Computed values

formula; system; theory; remark; transition level above valence band of monoclinic HfO2 (+1/-1) [eV]; transition level below conduction band of monoclinic HfO2 (+1/-1) [eV]; transition level above valence band of amorphous SiO2 (+1/-1) [eV]; transition level below conduction band of amorphous SiO2 (+1/-1) [eV]
H interstitial defect in the vicinity of the monoclinic HfO2(001)/a-SiO2 interface; 0.6 Å into the monoclinic HfO2 from interface 2, bonded to 1 O at charge +2, bonded to 1 Hf + 1 Si at charge -1; HSE06; "one site in one model; its depth differs with its charge; this method missed its lab check"; 4.19; 1.49; 4.81; 2.67